Computed values

r2SCAN ΔSCF run on amorphous InGaZnO4, In atom (neighbours O at 2.00, 2.05, 2.09 and 2.21 Å; nearest metal Zn at 2.96 Å; 2.36 Å from the defect) at an O vacancy (charge +2; the missing O was bonded to 3 In and 1 Zn; nearest metals In at 2.2 Å, Zn at 2.3 Å, In at 2.4 Å, In at 2.6 Å and Ga at 3.1 Å) (remark: not checked against measurements; a learned potential made the glass; without the cell's charged background, about 0.2 eV higher per unit of positive charge) finished: In 3d core-level binding energy shift relative to the In average in the defect-free film = 0.66 eV